{"compound": "monoclinic SbAs4", "space_group": "C2/m, No. 12", "system": "Si_Sb center, substitution level 1/6", "method": "DFT-PBE", "cell length a [angstrom]": 7.718, "unit-cell edge length b [angstrom]": 3.894, "c-axis lattice parameter [angstrom]": 16.01, "mean dopant–neighbour distance over the 6 closest atoms [angstrom]": 2.871, "lattice volume change on a per-atom basis [%]": -1.308}
{"compound": "A15 Nb3Sb", "system": "neutral Va_Nb center, 32-site supercell", "method": "DFT-PBEsol", "density of states within about 0.4 eV of the Fermi energy [states/eV per atom]": 0.694}